Simulation summary

According to r²SCAN+rVV10, cubic WFeGe (F-43m) has an E_form of 0.03 eV per atom.
According to HSE, orthorhombic Li3TlGa2O6 (Cmc21) has a calculated band gap of 2.24 eV.
According to r²SCAN+U, a neutral Ni vacancy in monoclinic Ni31MnO32 (P2/m) has a change in total supercell magnetisation on introducing a vacancy of 0.00 μ_B.
At the the study of doping limits (r²SCAN+rVV10, against HSE06's band edges) level, tetragonal LiAlGeSe4 (I-4) shows a p-type pinning energy relative to the VBM of 0.77 eV, an n-type doping limit below the conduction band minimum of 0.74 eV and a minimum of the electron and hole doping limits of 0.74 eV.
At the r²SCAN level, orthorhombic K3TlNbO3F3 (Aem2) shows an ε_∞ (r2SCAN) of 3.26.
According to r²SCAN, rhombohedral ThZnAsN (R-3m) has an E_form of -1.32 eV per atom.
At the r²SCAN level, the (100) surface of Zn5O4F2 (Cm) (remark: may be polar) shows a surface energy γ of 0.37 J/m^2.
At the DFT-LDA level, interstitial H in 4H-GaAs (P63mc) shows a binding energy of a single interstitial H atom of -1.46 eV, a volume change on inserting one H atom of 4.3 Å³ and a net cell magnetic moment change ΔM for one added H atom of 0.00 μ_B.